According to r2SCAN, BaAu2O2 (Fddd, No. 70) (remark: doubtful) has a lattice constant c of 10.61 Å.
At the r2SCAN level, a (001)-oriented MgSc3In surface (Cmcm, No. 63) (4.6 Å thick layer) shows a density of states within about 0.2 eV of the Fermi level of 1.293 states/eV per atom.
According to HSE06, substitutional Sb on the Se site (SbSe) (next to 1 Cu, 2 Mn and 1 Rh) in CuMnRhSe4 (Imma, No. 74) (substitution level 1/16) (remark: not the ground state; doubtful: it includes the strain energy of another functional's geometry) has a substitution energy of 1.15 eV.
According to v2-sregTM, a (100)-oriented CaMnIrGe2 surface (I-4m2, No. 119) (4.0 Å thick layer) has a net moment of 0.78 μB per atom.
According to rVV10, Se substituting for Mo in MoO3-II (P21/m) (25% Se) has a computed widest gap near the Fermi level of 2.120 eV and a computed gap between filled and empty levels of 2.120 eV. In experiments on undoped MoO3 (α), the band gap is 3.0 eV (approximate, reported values vary from 2.7 to 3.2 eV).
At the optB88-vdW level, substitutional Cu on the Ir site (CuIr) in RuIrNi2Al4 (R-3m, No. 166) (substitution level 1/4) shows a density of states within about 0.4 eV of the Fermi level of 0.442 states/eV per atom.
According to WC, a (100)-oriented SrGaN surface (P4/nmm, No. 129) (5.7 Å thick layer) has a computed band gap of 0.22 eV.
At the PBEsol level, substitutional Al on the Hg site (AlHg) (4-fold site) in Cs5Hg19 (I4/m, No. 87) (substitution level 1/19) shows a substitution energy of 0.81 eV.
According to r2SCAN+rVV10, substitutional Cr on the Sb site (CrSb) in SnSb2Te4 (R-3m, No. 166) (substitution level 1/8) has a net spin moment of the cell of 3 μB and a largest spin moment on one atom of 3.382 μB.
According to PET-OMat-S (machine-learned potential), Cu2Sn2AsP2Sb (C2, No. 5) has a volume of 24.3 Å³ per atom.
According to MACE-MPA-0 (machine-learned potential), Si substituting for Ga (next to 1 In, 1 S and 2 Se) in a sheet of InGa3Se3S (1 in 12) has a substitution energy of 0.75 eV.
According to mTASK, Sr2OPo (P4/nmm, No. 129) has a computed smallest direct gap of 3.614 eV.
According to HSE06, a (100)-oriented InSn3Bi surface (P2_1/m, No. 11) (7.7 Å thick layer) has a work function of 3.77 eV.
According to HSE06, Si substituting for O (5-fold site) in Ba4Ta2O9 (P63/m) (1 in 18) has a computed widest gap near the Fermi level of 2.408 eV and a computed gap between filled and empty levels of 1.517 eV.
According to r2SCAN, TaRu6Ga5 (Cmmm, No. 65) has an energy of formation of -0.46 eV per atom.
At the r2SCAN level, substitutional Pb on the In site (PbIn) (site 1 of 3) in In6GaAs7 (I-4m2, No. 119) (substitution level 1/12) shows a substitution energy of 1.41 eV.